GGA-PBE predicts that ZrCu₂Hg (Fm-3m, #225) has an energy of formation of -0.15 eV per atom. r²SCAN predicts that Ge2SiC (Cm) has a volume of 16.1 Å³ per atom. PBE+D3(BJ) predicts that Sn₂W₂S₇Se (Pm, #6) has a density of states within about 0.4 eV of the Fermi level of 0.342 states/eV per atom. r²SCAN predicts that Sn₂CO₆ (C222, #21) has an energy of formation of -1.15 eV per atom. GGA-PBE gives B2NP (Cm) (+1.5% biaxial strain in the (001) plane, other dimensions held) a calculated band gap of 1.11 eV. PET-OMAD-S (machine-learned potential) predicts that SnSi₂ (Fm-3m, #225) has an energy of formation of 0.71 eV per atom. GGA-PBE gives cubic MgO₂ (+1% biaxial strain in the (110) plane) an energy relative to the unstrained cell of 1.582 meV/atom and a mean in-plane stress, positive in tension of 2.552 GPa. LDA gives cotunnite PbF₂ (remark: doubtful) a mean electron mass of 0.95 electron masses.